[r²SCAN+rVV10] monoclinic Ba7SrPd3 (Cm): bulk modulus = 13 GPa
[r2SCAN] monoclinic Mg2Ag3Au4 (C2/m): ε″ (interband, 3 eV) = 4.7, ε″ (interband, 5 eV) = 4.1